DFT results

Compound	Symmetry	Functional	Result
tetragonal AlIn$_{5}$P$_{2}$As$_{4}$	P4mm, tetragonal	DFT (r2SCAN)	mass density 6.169 g/cm^3; average distance from each atom to its closest neighbor 2.698 Å; length of lattice vector a 3.930 Å; length of lattice vector c 16.77 Å; ⟨d$_{NN}$⟩ (Al site, 6-fold coordination) 2.700 Å
tetragonal InCo$_{2}$Fe	P4/mmm, tetragonal	DFT (PBEsol)	mass density 9.351 g/cm^3; average distance from each atom to its closest neighbor 2.555 Å; length of lattice vector a 4.084 Å; length of lattice vector c 3.072 Å; ⟨d$_{NN}$⟩ (In site, 14-fold coordination) 2.724 Å